How well do first-principles methods describe LuAgSe2 (P212121)?

Density
- calculated, r²SCAN: 7.65 g/cm³
- calculated, r2SCAN+D4: 7.75 g/cm³
- calculated, HSE: 7.54 g/cm³
- calculated, r2SCAN+rVV10: 7.8 g/cm³
- expt.: 7.64 g/cm³ (orthorhombic, AgErSe2 type, X-ray density)